Calculated properties

* TiSn intermetallic (space group P6_3/mmc): r²SCAN (remark: without LO-TO splitting) highest phonon wavenumber at q = 0 (without LO–TO splitting) 261 cm^-1
* magnesium telluride (MgTe) (space group Cmc2_1): HSE06 calculated band gap Eg 3.32 eV; vs measured: MgTe (phase not stated): band gap = 3.49 eV